Simulation summary

* elemental silicon, v_Si–B_Si pair, charge 0, spin 1/2, about Cs symmetry, nucleus: Si with 4 Si at 2.36 Å, 3.81 Å from the atom with the most spin: r²SCAN on HSE06 geometries (remark: the isotropic part lacks core polarization) isotropic hyperfine constant a(²⁹Si) -28.9 MHz, A_dip(²⁹Si) (A∥ = A_iso + 2A_dip) -4.47 MHz